Calculated properties

Formula, Case, Functional, Remark, log10(k_Eyring/s⁻¹) per bond at 80 °C with 1 mol/L etchant
Ge-H bond oxidation by H2O2 in water (SiGe cluster model Ge(SiH3)F2-H), "3 additional explicit water molecules, 1 M etchant, stepwise oxidation", LC-ωPBE-D3(BJ)/SMD//B3LYP-D4, this method missed its lab check; the change with temperature is unreliable; ωB97M-V's barriers for Ge and SiGe are far above those from measured etch rates, -11.4
the aqueous cleavage of the Si-N bond of Si(OH)3-N(CH3)2 (a cluster model of SiCN) by OH⁻, "3 further explicit waters, etchant at 1 mol/L, associative path", ωB97M-V/C-PCM//B3LYP-D4, this method missed its lab check; the change with temperature is unreliable; ωB97M-V's Si-N barriers are far below those from measured etch rates, 4.8
reaction of Si(OH)3-Cl with F⁻ in water that breaks the Si–Cl bond, "1 M etchant, 3 more waters treated explicitly, associative channel", r2SCAN-D4/SMD//B3LYP-D4, this method missed its lab check; the change with temperature is unreliable, 8.1
the aqueous oxidation of the Ge-Ge bond of GeH(GeH3)2-GeH3 (a cluster model of germanium) by H2O2, "3 further explicit waters, etchant at 1 mol/L, one-step oxidation", ωB97M-V/C-PCM//B3LYP-D4, "this method missed its lab check; the change with temperature is unreliable; B3LYP-D4 and ωB97M-V disagree, so the saddle may be misplaced; probably too high, as this functional overestimates saddles with a long O-O bond; ωB97M-V's barriers for Ge and SiGe are far above those from measured etch rates", -15.2
aqueous Si-Ge scission with F⁻ as the etching species (SiH2(GeH3)-GeH3 cluster for SiGe), "1 M etchant, 3 more waters treated explicitly, associative channel", ωB97M-V/C-PCM//B3LYP-D4, this method missed its lab check; the change with temperature is unreliable; ωB97M-V's barriers for Ge and SiGe are far above those from measured etch rates, 1.1
aqueous Si-N scission with F⁻ as the etching species (Si(NH2)3-NHCH3 cluster for SiCN), "1 M etchant, 3 more waters treated explicitly, associative channel", ωB97M-V/C-PCM//B3LYP-D4, this method missed its lab check; the change with temperature is unreliable; ωB97M-V's Si-N barriers are far below those from measured etch rates, -0.1
aqueous cleavage of the Ge-O bond of Ge(GeH3)3-OGeH3 (a cluster model of germanium's native oxide) by OH⁻, "1 M etchant, 3 more waters treated explicitly, associative channel", ωB97M-V/C-PCM//B3LYP-D4, "this method missed its lab check; the change with temperature is unreliable; rough, as its top isn't a saddle", 5.1
aqueous Si-O scission with F⁻ as the etching species (Si(OH)3-OSiH3 cluster for SiO2), "1 M etchant, 3 more waters treated explicitly, associative channel", LC-ωPBE-D3(BJ)/SMD//B3LYP-D4, this method missed its lab check; the change with temperature is unreliable, 1.0